crystal, space group, functional, result
Li4Ag4Al, I4/mmm, r2SCAN, reflectance (450 nm) 65 %; reflectance (550 nm) 79 %; reflectance (633 nm) 82 %; reflectance (650 nm) 82 %
TiMnFeSi, F-43m, r2SCAN, states at the Fermi level 0.73 per eV per atom
Zr3Zn4Sn2, C2/m, r2SCAN, field gradient Vzz (Sn) 3.32 ×10²¹ V/m²; field gradient's asymmetry (Sn) 0.49
C14H19NO2, P2_1, r2SCAN+rVV10, mean Bader charge (C) 0.15 e; mean Bader charge (H) 0.09 e; mean Bader charge (O) -1.23 e; mean Bader charge (N) -1.35 e
CsSnF3 (cesium tin fluoride), Pnma, r2SCAN, hole mass (along b) 1.2 m_e; hole mass (along c) 2.5 m_e; hole mass (along a) 6.5 m_e
VMnAs2, Pnnm, r2SCAN, volume 17.0 Å³/atom
Sr2PtZn3Sn4, P-4m2, r2SCAN, plasma frequency 4.83 eV; rms Fermi velocity 7.80 ×10⁵ m/s; resistivity times mean free path 18.0 ×10⁻¹⁶ Ω m²; lowest plasma frequency 3.17 eV; highest plasma frequency 5.48 eV; resistivity times mean free path along best axis 14.2 ×10⁻¹⁶ Ω m²
V2W3Al, C2/m, r2SCAN, elastic constant (C44) 71.7 GPa; elastic constant (C55) 84.3 GPa; elastic constant (C66) 112 GPa; elastic constant (C15) 4.3 GPa; elastic constant (C25) -10.2 GPa; elastic constant (C35) -7.4 GPa